First-principles data

r2SCAN+U predicts that PbCu2O4 [I41/a] has a largest atomic moment of 0.63 μB, a magnetisation of 0.00 T and a lead of parallel spins over the best other order of -5 meV per magnetic atom.
r2SCAN meta-GGA predicts that a (10-11)-oriented surface of BaPtBi [P-6m2] has a surface energy of 0.55 J/m2.
revTPSS gives NbNi2 [Immm] a calculated band gap of 0.00 eV.
GGA-PBEsol predicts that BaSc2Se4 [Cmcm] has a formation energy of -1.83 eV/atom.
r2SCAN meta-GGA predicts that Eu3GaO [Imma] has a volume of 24.2 Å³/atom.
r2SCAN meta-GGA predicts that the (10-12) surface of Ta2PtC [P63/mmc] has a surface energy of 2.39 J/m2.
r2SCANh predicts that GdSn2TaV8O28 [P-1] has a calculated band gap of 3.80 eV.
r2SCAN meta-GGA gives a (213)-oriented surface of Cu24Al7Sn [I4/mmm] a surface energy of 1.61 J/m2.
GLLB-SC predicts that Mg2TaN3 [C2/m] has a calculated band gap in GLLB-SC of 2.59 eV.
HSE06 hybrid DFT predicts that Dion–Jacobson CsBa2Ta3O10 has a calculated band gap of 3.35 eV.
r2SCAN meta-GGA predicts that Fe17Pt2 [Fmmm] has a volume of 12.4 Å³/atom.
HSE06, as a correction to r2SCAN+rVV10 gives a (51-1)-oriented surface of CaMg2Mn2(CN2)5 [C2/m] (against: CdTe) an ionisation energy by HSE06 of 5.15 eV and an electron affinity by HSE06 of 1.29 eV.
r2SCAN meta-GGA predicts that Mg7SnTe8 [F-43m] has a formation energy of -0.90 eV/atom.
r2SCAN meta-GGA predicts that RbBaCaTeO5F [P4/nmm] has an electron self-trapping energy of 1.22 eV, a depth of the self-trapped electron's level of 2.91 eV and a self-trapping energy of an electron on a metal or metalloid of 1.22 eV.
r2SCAN+U gives Fe11O12 [P-1] a bulk modulus of 172 GPa.
DD-r2SCANH with spin-orbit coupling gives stolzite (PbWO4) a calculated band gap of 4.92 eV. As measured, it has a band gap of 3.9 eV (scheelite).